Computed values

Calculations on the etch step (*Ge)(*GeH)2GeF + HF(g) + HF(g) → (*GeH)2GeF2 + *GeH + HF(g) (HF breaking the Ge-Ge back bond, with a second HF as the proton's relay) on (110) surface of germanium with every outermost atom terminated by a single hydrogen atom (1.36 nm² cell) with HSE06-D3(BJ)//r2SCAN+rVV10 (remark: its k-points omit Γ, so the gap may be too wide) yield a computed energy gap E_g of the thin slab with its surface states prior to the reaction of 2.48 eV, a highest occupied level of the slab relative to the vacuum level before reaction of -5.36 eV, a position of the slab's lowest empty level prior to reaction, with the vacuum level set to zero of -2.88 eV, a computed electronic band gap of the thin slab model at the end of the step, including surface states, with any evolved gas removed of 2.49 eV, a highest occupied energy level of the slab relative to vacuum after the reaction step and removal of any gaseous product of -5.75 eV and an E_LUMO − E_vac of the slab (after the step, any gaseous product desorbed) of -3.26 eV.

Calculations on the etch step (*O)3Si(OSi(CH3)3) + HF(g) + H2O(g) → (*O)2SiF(OSi(CH3)3) + *OH + H2O(g) (HF breaking the Si-O back bond, with H2O as the proton's relay) on TMS-functionalized amorphous SiO2 with 2.1 O-TMS groups/nm² and 2.1 OH groups/nm² (at the Si that starts bonded to O at 1.59, O at 1.61, O at 1.65 and O at 1.65 Å, whose 1.61 Å bond breaks, 1.45 nm² cell) with HSE06-D3(BJ)//r2SCAN+rVV10 (remark: one patch of a glass that a learned potential made; one site of one small amorphous model; the saddle covers only part of the step) yield a computed thin-slab bandgap (transition state, surface states included) of 6.39 eV.